| compound | symmetry | system | functional | remark | calculated band gap [eV] |
|---|---|---|---|---|---|
| ScKTe2 | R3m | - | GW (G0W0@r2SCAN) | - | 2.39 |
| Ti6NbV2Zn3 | Cmmm | - | DFT-HSE06 | - | 0.00 |
| La3O4I | P4/mmm | constrained to the La3O4At lattice | DD-PBE0+SOC | - | 4.68 |
| Pb2Hg4Se3S3 | P1 | (001) in-plane biaxial strain of +1% | GW (G0W0@HSE06) | - | 2.22 |
| MgSeO | P2_13 | - | MGGAC | - | 2.24 |
| BaCaAu2P2 | P-3m1 | - | mTASK | - | 0.00 |
| GaB3Sb2As2 | Cm | - | r2SCAN0 | doubtful | 1.12 |
| Ga4AlN4As | I-4m2 | - | r2SCAN-L | - | 0.00 |
| LaAuSO2 | P2_1 | (001) in-plane biaxial strain of -3.6% | DFT (LDA) | - | 0.99 |
| Pd4Cu | Fmmm | - | DFT-HSE06 | - | 0.00 |
| MgAg2SnSe4 | I-42m | -0.5% biaxial strain in the (100) plane | HSEsol | - | 0.97 |
| orthorhombic SiS2 | Ibam | - | HSE06+D3 | - | 4.05 |
| K4SiGeP4 | I222 | - | ωB97X | - | 6.26 |
| Ca2MoO5 | C2 | at 6 GPa | TASK | - | 3.77 |
| SrCa3O4 | Pm-3m | - | DFT-HSE06 | - | 5.02 |
| GaAl4N2As3 | R3m | (0001) in-plane biaxial strain of -0.75% | r2SCAN+SOC | - | 0.00 |